crystal & symmetry & system & functional & remark & result & experiment \\
\hline
YAu4 & C2/m & (001) surface, 9.4 Å film & DFT-r2SCAN & - & average distance from each atom to its closest neighbor 2.909 angstrom; vertical distance between the film's topmost and bottommost nuclei 8.425 angstrom; minimum interatomic distance 2.858 angstrom & - \\
ordered RbNaCdTe0.5Se1.5 & Pm, monoclinic & - & DFT-PBEsol & - & average distance from Te to its 4 nearest neighbors 2.957 angstrom; average distance from Se to its 4 nearest neighbors 2.789 angstrom & - \\
ordered In0.4Ga0.4Al0.2As & I-4m2, tetragonal & - & DFT-r2SCAN & - & length of lattice vector a 4.127 angstrom; c 29.30 angstrom & - \\
ordered In0.25Al0.75P & P-4m2, tetragonal & Sn_In, 1 in 4 & optB88-vdW & doubtful: it includes the strain energy of another functional's geometry & substitutional energy 1.28 eV & - \\
CdAs2 & I4122, tetragonal & Au_Cd, 1 in 8 & revTPSS & doubtful: it includes the strain energy of another functional's geometry & substitutional energy 1.05 eV & - \\
Mg2RhAl4Ge2 & C2/m, monoclinic & Sn_Al, 1 in 16 & HSE12s & - & density of electronic states g(E) within roughly 0.4 eV on either side of the Fermi level 0.217 states/eV per atom & - \\
GSO (Gd2SiO5) & - & Sb_Si, 1 in 4 & HISS & doubtful & calculated largest gap near E_F 2.376 eV & undoped Gd2SiO5 (monoclinic, P21/c): band gap 5.95 eV (single crystal) \\
TaNb2O6 & P42/mnm, tetragonal & (001) surface, 17.5 Å film & r2SCAN+D3(BJ) & - & density of electronic states g(E) within roughly 0.2 eV on either side of the Fermi level 0.335 states/eV per atom & - \\
TaMo10 & C2/m, monoclinic & (110) surface, 8.3 Å film & r2SCAN+SOC & - & workfunction 4.07 eV & - \\
WMn2Ga & Fm-3m, cubic & (110) surface, 8.3 Å film & mBEEF & doubtful: it includes the strain energy of another functional's geometry & surface energy σ 1.70 J/m2 & - \\
Mg13Mn & C2/m & - & DFT-HSE06 & not the ground state & magnetic moment 0.28 μ_B/atom & - \\
NaPdO6I & P312, trigonal & (11-20) surface, 7.7 Å film & DFT-r2SCAN & - & E_vac − E_CBM 6.44 eV & - \\
Ni3CuAl2 & P4/mmm, tetragonal & V_Ni× (next to 4 Al, 4 Cu and 6 Ni), 24-atom cell & DFT-r2SCAN & doubtful: the average over energy may be far from the value at the Fermi level itself, and can even change the other way & density of electronic states g(E) within roughly 0.4 eV on either side of the Fermi level 0.446 states/eV per atom & - \\
Mg3InAlN4 & Cc, monoclinic & V_N× (next to 2 Al and 3 Mg), 36-atom cell, from the pure elements & SevenNet-0 (machine-learned potential) & - & E_f 2.93 eV & - \\
SrSbO2Cl & Cmcm, orthorhombic & - & SevenNet-0+D3(BJ) (machine-learned potential) & - & Voigt–Reuss–Hill shear modulus 28.83 GPa; Young's modulus (Voigt–Reuss–Hill average) 74.40 GPa; isotropic Poisson ratio (VRH) 0.290; polycrystalline longitudinal elastic wave velocity v_l 4.462 km/s; transverse wave speed c_T in a polycrystalline solid 2.426 km/s; elastic-constant Debye temperature T_D 303.2 K & - \\
NiSe2O5 & C2/c, monoclinic & Fe_Ni, 1 in 4 & HISS & doubtful & calculated largest gap near E_F 4.388 eV & - \\